Simulation summary

With rev-vdW-DF2, we obtain for CH₃CH₂CH₂CH(a) → CH₃CH₂CH₂C(a) + H(a) on the Ir(100) facet a C-H bond length in the transition state (breaking bond) of 1.35 Å, an absolute value of the transition-state imaginary frequency, frozen slab of 80 1/cm, a transition-state net Bader charge of the adsorbate of -0.21 e and a zero-point energy contribution to the forward activation barrier of -0.14 eV.
With r2SCAN ΔSCF on HSE06 geometries, we obtain for a Si atom (bonded to 3 Si at 2.39 to 2.44 Å; 0.0 Å from the defect's centre; 0.2 Å into the Si from the Si/SiO2 interface at the channel's upper face) at a Si dangling bond (backed by three Si) (charge -1; 0.2 Å into the Si from the Si/SiO2 interface at the channel's upper face) in a stack of Si(001)/SiO₂/Hf₀.₅Zr₀.₅O₂ stack (remark: atoms' shifts narrowly missed their lab check; one small model of the interface; the frozen core made Si's shifts 12% too large in test molecules) a Si 2p CLS vs. the same atom with the defect absent of -1.47 eV.